DFT-HSE06 run on La2AuGe (P4/mmm), neutral antisite La on the Au sublattice (La_Au), 32-atom cell, from the pure elements (remark: doubtful: it includes the strain energy of another functional's geometry) finished: formation energy = 2.54 eV
DFT-r2SCAN run on VFe2Pt9 (P4/mmm), neutral antisite vanadium on the Fe sublattice, 48-atom cell finished: density of states within about 0.4 eV of the Fermi level = 0.823 states/eV per atom, spin polarisation near the Fermi level = 2.73 %, net spin moment of the cell = 41.45 μB, largest spin moment on one atom = 3.634 μB